First-principles data

CuAu-type In0.5Ga0.5As by r2SCAN+rVV10 -> m_e* (DOS) 0.031 m₀, effective density of states at the conduction band edge at 300 K 1.4e+17 per cm³, energy separation to the next conduction band 1.32 eV, hole eff. mass 0.33 m₀, hole DOS effective mass 0.78 m₀, 300 K effective density of valence-band states N_V 1.7e+19 per cm³
La4SnGe [P21/m] by DFT-r2SCAN -> modulus of rigidity 21.4 GPa, Young's modulus (Y) 55.5 GPa, Poisson ratio (ν) 0.30, density 6.52 g/cm³, modulus of hydrostatic compression 44.3 GPa, universal anisotropic index 0.56
Ba2MgIn3Ge4 [No. 115] by DFT-r2SCAN -> unscreened Drude plasma energy 4.56 eV, minimum unscreened ħω_p over polarizations 1.03 eV, lowest plasmon frequency 11.48 eV, α_s (opaque sample) 43 %, T_vis of a 10 nm film 20 %, spectral width of the hyperbolic regime 0.53 eV
BaCl2·2H2O [No. 14] by DFT-r2SCAN -> B/G 2.59, longitudinal sound velocity 3.93 km/s, v_t 1.98 km/s, average speed of sound 2.22 km/s, Debye temperature 272 K, minimum lattice thermal conductivity κ_min 0.74 W m⁻¹ K⁻¹
C13H10FNO [No. 4] by r2SCAN+rVV10 -> conduction-band effective mass along a 3.1 m₀, m_e* along b 5.6 m₀, conduction-band effective mass normal to the (001) plane 19 m₀
PtSe2 [No. 166] by DFT-HSE06 -> theoretical energy band gap 0.4 eV [experimental value: PtSe2 (1T, P-3m1): band gap 0.62 eV (film, bilayer, scanning tunneling spectroscopy)]
Ca2(O2)Cl2 [No. 12] by r2SCAN with spin–orbit coupling -> spin-orbit-induced spin splitting in the valence band 0.00 meV, valence-band spin-splitting constant 0.00 eV Å, spin splitting of the conduction band 0.00 meV, spin-splitting coefficient α_CB 0.00 eV Å
ZnAlCrO4 [Imma] by r2SCAN+U -> modulus of rigidity 96.1 GPa, Young's modulus (Y) 249 GPa, Poisson ratio (ν) 0.30, density 5.01 g/cm³, modulus of hydrostatic compression 205 GPa, universal anisotropic index 0.46
ZnIrTaO6 [P42nm] by r2SCAN shifted to the HSE06 gap -> ordinary-ray index of refraction at a wavelength of 589 nm 3.62, refractive index along the c axis at 589 nm 3.07
K2Ti2S5 [No. 15] by DFT-r2SCAN -> EFG tensor eigenvalue V_zz for K 1.35 ×10²¹ V/m², asymmetry parameter η of the K EFG tensor 0.67, abs(C_Q) for K 1.96 MHz, highest NQR transition frequency for K 1.05 MHz, EFG tensor eigenvalue V_zz for Ti 2.17 ×10²¹ V/m², asymmetry parameter η of the Ti EFG tensor 0.25
Y6Ag2Al [No. 71] by DFT-r2SCAN -> theoretical energy band gap 0.0 eV
K2ReBr4F2 [No. 12] by DFT-HSE06 -> theoretical energy band gap 2.7 eV
TlPaGeO5 [No. 15] by DFT-r2SCAN -> Tl 6s orbital occupancy per atom 1.9, band center ε_6s − E_VBM of occupied Tl states -2.44 eV, Tl 6p orbital occupancy per atom 0.5, band center ε_6p − E_VBM of occupied Tl states -2.62 eV, Pa 6d orbital occupancy per atom 1.6, band center ε_6d − E_VBM of occupied Pa states -3.75 eV
SrPtIrO6 [No. 149] by DFT-r2SCAN -> maximum local spin magnetic moment μ_spin within a sphere 1.01 μB
Zr4GaSn [No. 124] by DFT-r2SCAN -> elastic stiffness C11 170 GPa, elastic stiffness C12 73.2 GPa, elastic stiffness C13 73.8 GPa, elastic stiffness C33 214 GPa, elastic stiffness C44 88.7 GPa, elastic stiffness C66 61.0 GPa
PrPd2As2 [No. 139] by DFT-r2SCAN -> color coordinate L* 75, CIELAB a* 2, CIE b* 3, CIELAB chroma C* 4